Compound & Space group & System & Theory & Remark & Result \\
\hline
Ga2SbAs & Cm, No. 8 & - & optB86b-vdW & doubtful: it includes the strain energy of another functional's geometry & mixing energy relative to GaSb and GaAs in the R-3m structure 6.783 meV per atom \\
MgYSiGe2 & P3m1, No. 156 & using the MgYGaGe2 cell parameters & LDA & - & electronic density of states near the Fermi level (within about 0.2 eV) 0.454 states/eV per atom \\
In2Ga3As5 & Imm2, No. 44 & - & PET-OMat-S (machine-learned potential) & - & mean atomic volume 26 Å3/atom \\
SrCa2TeO6 & R-3, No. 148 & - & PBEsol & - & lowest optical phonon frequency at Γ (imaginary shown as negative) 141.6 cm⁻¹; mean electronic dielectric constant ε∞ 3.620; n∞ (orientational average) 1.903; refractive index difference ne − no 0.004 \\
Bi2ScAlO6 & R3 & -0.75% biaxial strain in the (0001) plane & HSE06+BSE & - & real part of the complex refractive index at 589 nm with excitonic effects 2.607 \\
Co4P4SeS3 & R3, No. 146 & -1.2% isotropic strain within the (10-10) plane & r2SCAN & - & E_strain 4.465 meV per atom; avg. in-plane stress (+ = tension) -4.517 GPa \\
In2AlP3 & P-3m1, No. 164 & -2% isotropic strain within the (0001) plane & r2SCAN+rVV10 & - & electronic density of states near the Fermi level (within about 0.2 eV) 0.434 states/eV per atom; E_strain 7.439 meV per atom; avg. in-plane stress (+ = tension) -3.304 GPa \\
Li2CdI4 & C2/m, No. 12 & - & HSE06 & - & lowest optical phonon frequency at Γ (imaginary shown as negative) 30.79 cm⁻¹ \\